Calculations on the reaction GeH4(g) → GeH3* + H* (dissociative adsorption; GeH3 goes to the Al atom and H to the N atom) at two top atoms that face each other across a trough (bare Al and bare N) on clean AlN(10-10) (1.23 nm² cell) with ωB97M-V//r²SCAN+rVV10 (remark: not checked against measurements) yield an adsorption energy before reaction (negative if bound) of -0.57 eV and a reaction energy (from the separated reactants to the product) of -1.93 eV.

Calculations on the reaction H2S → SH* + H* (dissociative adsorption) on bare InP(110) (1.47 nm² cell) with rev-vdW-DF2//r²SCAN+rVV10 (remark: not checked against measurements) yield an adsorption energy before reaction (negative if bound) of -0.79 eV and a reaction energy (from the separated reactants to the product) of -1.02 eV.